Computed values

crystal & space group & case & method & remark & result \\
\hline
pristine α-Al$_{2}$O$_{3}$(0001) & - & C atom (bonded to H, O and 2 C) of intact adsorbed AlMe2(OiPr), coverage 0.73 × 10¹⁴ cm⁻² & r2SCAN ΔSCF on r2SCAN+rVV10 geometries & not checked against measurements; at best metastable, as a reacted form is lower & shift in carbon 1s binding energy from that of carbon bonded to H, O and 2 C in an isolated AlMe2(OiPr) molecule 0.14 eV; initial-state part of the C 1s shift (relative to C bonded to H, O and 2 C in gaseous AlMe2(OiPr)) 0.98 eV; final-state (screening) part of the C 1s shift (relative to C bonded to H, O and 2 C in gaseous AlMe2(OiPr)) -0.84 eV \\
Mo(110) (clean surface) & - & C atom (in C4H12NSi; bonded to 3 H and Si; C-Si 1.91 Å) of reacted SiMe3(NMe2) (split into C4H12NSi (on Mo) and CH3 (on Mo)), coverage 0.89 × 10¹⁴ cm⁻² & PBEsol ΔSCF on r2SCAN+rVV10 geometries & not checked against measurements; other products may be lower & C 1s binding energy plus the adsorbate-free surface's work function, minus the 1s binding energy of C bonded to 3 H and one Si in gas-phase Me3SiNMe2 -0.98 eV \\
SiO$_{2}$ (amorphous, 4.1 surface OH per nm²) & - & C atom (in C12H31MoN4; bonded to 3 H and N; one of 4 alike) of reacted Mo(NtBu)2(NMe2)2 (turned into C12H31MoN4 (with H from the slab, on O)), coverage 0.34 × 10¹⁴ cm⁻² & r2SCAN ΔSCF on r2SCAN+rVV10 geometries & not checked against measurements; one small patch, and a learned potential made the glass; the surface is metastable, as it has a lower form; other products may be lower & core-level C 1s binding-energy shift (relative to C bonded to 3 H and N in gaseous Mo(NtBu)2(NMe2)2) -0.04 eV; initial-state part of the C 1s shift (relative to C bonded to 3 H and N in gaseous Mo(NtBu)2(NMe2)2) 0.49 eV; final-state (screening) part of the C 1s shift (relative to C bonded to 3 H and N in gaseous Mo(NtBu)2(NMe2)2) -0.53 eV \\
pristine monoclinic HfO$_{2}$($\bar{1}$11) & - & C atom (bonded to 2 H and C, and to Hf of the surface; one of 2 alike) of intact adsorbed C2H4, coverage 0.76 × 10¹⁴ cm⁻² & r2SCAN ΔSCF on r2SCAN+rVV10 geometries & not checked against measurements & C 1s core-level shift (CLS) from the line of C with bonds to 2 H and to C in gas-phase C$_{2}$H$_{4}$ -0.72 eV; initial-state contribution to the C 1s core-level shift relative to C bonded to 2 H and C in gas-phase C$_{2}$H$_{4}$ 0.88 eV; final-state contribution to the C 1s core-level shift relative to C bonded to 2 H and C in gas-phase C$_{2}$H$_{4}$ -1.60 eV \\
(2×2)-O_hcp/Ru(0001) at θ_O = 0.25 & - & C atom (bonded to 2 H, N and C; C-N 1.48 Å, C-C 1.54 Å) of intact adsorbed trimethyl(pyrrolidino)silane, coverage 0.99 × 10¹⁴ cm⁻² & r2SCAN ΔSCF on r2SCAN+rVV10 geometries & not checked against measurements; the hole is probably overscreened in this small cell & core-level C 1s binding-energy shift (relative to C bonded to 2 H, N and C in gaseous SiMe3(NC4H8), after adding the adsorbate-free surface's work function) -0.34 eV; final-state (screening) part of the C 1s shift (relative to C bonded to 2 H, N and C in gaseous SiMe3(NC4H8), after adding the adsorbate-free surface's work function) -1.64 eV \\
wurtzite AlN & P63mc & C on N's site next to Ge on Al's site, charge 0, atom: C with 1 Ge at 1.85 Å and 3 Al at 1.92 to 1.94 Å, part of the defect & r2SCAN ΔSCF & such values missed their lab check & ΔE$_{B}$(C 1s) relative to C_N (q = -1) 1.49 eV; C 1s BE shift due to initial-state effects, relative to the C-on-N defect at q = -1 1.51 eV; final-state component of the C 1s CLS (vs. C_N with q = -1) -0.02 eV \\